baddeleyite-type hafnium oxide, Co substitutional on Hf (Co(Hf)), -2 charge state with 3 unpaired e⁻
functional: DFT-r2SCAN
Co off-centering distance d_off: 0.05 Å